First-principles data

Ga5Al3N7P (space group Cm, No. 8), tin replacing aluminum (site 2 of 3), 1 out of 6; LDA; theoretical HOMO-LUMO gap: 0.000 eV
chalcopyrite AgInTe2, rhenium replacing silver, 1 out of 10; PBEsol; theoretical HOMO-LUMO gap: 0.000 eV
TiSn3S8 (space group P3m1, No. 156), chlorine replacing sulfur (site 7 of 8), 1 out of 24; LDA; theoretical HOMO-LUMO gap: 0.000 eV
BaScCuTe3 (space group Cmcm, No. 63), sodium replacing barium, 1 out of 6; PBEsol; theoretical HOMO-LUMO gap: 0.000 eV
Rb2PbO3 (space group Pnma, No. 62); vdW-DF3-opt1; theoretical HOMO-LUMO gap: 1.396 eV
Ba2OsHO6 (space group Cm, No. 8), neutral vacancy on the oxygen sublattice (site 1 of 5), 30-atom simulation cell; HSE06 (remark: not the ground state); theoretical HOMO-LUMO gap: 1.408 eV; M_tot per cell: 3 Bohr magnetons; max. atomic spin moment m_s: 0.458 Bohr magnetons
InGa2AlAs4 (space group Pm), Ge substituting for Al, 1 in 4; PBEsol; theoretical HOMO-LUMO gap: 0.000 eV
AgPd2AuO4 (space group P2/m), neutral O vacancy (4-fold site), 24-atom cell; SCAN0; theoretical HOMO-LUMO gap: 0.789 eV
Ba2ZnSn (space group Fm-3m), Ca substituting for Ba, 1 in 16; PBEsol; theoretical HOMO-LUMO gap: 0.000 eV
SnSi2 (space group P2/m, No. 10), neutral hydrogen interstitial defect, 24-atom simulation cell; HSE06; theoretical HOMO-LUMO gap: 0.000 eV
SnGe2SSe2 (space group P3m1), Ga substituting for Sn (next to 3 S and 3 Se), 25% Ga; TASK; theoretical HOMO-LUMO gap: 0.000 eV
ZrTi3C2Se2 (space group P3m1, No. 156), neutral vacancy on the titanium sublattice (site 2 of 3), 32-atom simulation cell; HSE06; theoretical HOMO-LUMO gap: 0.000 eV